DFT results

| Crystal | Space group | System | Method | Remark | Surface energy [J/m^2] |
|---|---|---|---|---|---|
| La2CuSi | R3m, rhombohedral | (11-20) surface plane, film 4.2 angstroms in thickness | LDA | doubtful: it includes the strain energy of another functional's geometry | 1.14 |
| In3Se4 | C2/m, monoclinic | (010) surface plane, film 9.9 angstroms in thickness | LDA | doubtful: it includes the strain energy of another functional's geometry | 0.59 |
| Hf4RuRh3 | I4/mmm, tetragonal | (100) surface plane, film 11.3 angstroms in thickness | PET-MAD-S 1.6 (machine-learned potential) | - | 1.84 |
| BaRuP | P4/nmm | (100) surface, 6.0 Å film | r²SCAN | - | 1.04 |
| TaAl | P6_3/mmc, hexagonal | (10-10) surface plane, film 12.6 angstroms in thickness | HISS | doubtful: it includes the strain energy of another functional's geometry | 2.26 |
| Mo2RuTe4 | P-1 | (001) surface, 14.1 Å film | HSE06 | doubtful: it includes the strain energy of another functional's geometry | 0.24 |
| V2ZnN | P63/mmc | (10-10) surface, 9.9 Å film | HSE06 | doubtful: it includes the strain energy of another functional's geometry | 2.63 |
| barium hexafluorotitanate | R-3m, rhombohedral | (11-20) surface plane, film 3.7 angstroms in thickness | PET-MAD-S 1.6 (machine-learned potential) | - | 0.33 |
| Zr2CuSi4 | Cmcm, orthorhombic | (001) surface plane, film 5.5 angstroms in thickness | PET-OMat-S (machine-learned potential) | - | 1.73 |
| Ti3MoAl2 | P-3m1, trigonal | (11-20) surface plane, film 8.9 angstroms in thickness | r²SCAN | - | 2.30 |
| SrPdIn4 | P2_1/m, monoclinic | (100) surface plane, film 13.2 angstroms in thickness | PBEsol | - | 0.85 |
| InGeO3 | P-31m, trigonal | (10-10) surface plane, film 9.2 angstroms in thickness | LDA | doubtful: it includes the strain energy of another functional's geometry | 1.29 |
| Na2TiO3 | C2/c, monoclinic | (001) surface plane, film 10.0 angstroms in thickness | PBEsol | - | 0.95 |
| ZrVSe4 | P2_1, monoclinic | (001) surface plane, film 13.1 angstroms in thickness | optB88-vdW | doubtful: it includes the strain energy of another functional's geometry | 1.07 |
| KBiO2 | C2/c, monoclinic | (100) surface plane, film 15.9 angstroms in thickness | HSE06 | - | 0.43 |
| Sn5Te6 | C2/m, monoclinic | (110) surface plane, film 18.6 angstroms in thickness | MACE-MPA-0 (machine-learned potential) | - | 0.14 |
| quaternary Heusler MnRhCoSn | F-43m | (110) surface, 8.6 Å film | PBEsol | - | 1.81 |
| B2 ScPt | - | (110) surface plane, film 13.8 angstroms in thickness | rev-vdW-DF2 | doubtful: it includes the strain energy of another functional's geometry | 1.41 |
| W2Al5 | P4/mbm | (100) surface, 4.6 Å film | PBEsol | - | 2.15 |
| BaSrSi | F-43m, cubic | (110) surface plane, film 13.6 angstroms in thickness | PBEsol | - | 0.54 |
| CaNi2Ga | P6_3/mmc, hexagonal | (10-10) surface plane, film 3.5 angstroms in thickness | r²SCAN | - | 1.66 |
| Tl2HgBr4 | C2/m, monoclinic | (110) surface plane, film 8.4 angstroms in thickness | r²SCAN | - | 0.13 |
| Ti2TaCo3 | Imma, orthorhombic | (001) surface plane, film 5.9 angstroms in thickness | PET-OMat-S (machine-learned potential) | - | 2.02 |
| YPd2Au8 | C2/m | (100) surface, 14.4 Å film | PET-OMAD-S (machine-learned potential) | - | 1.33 |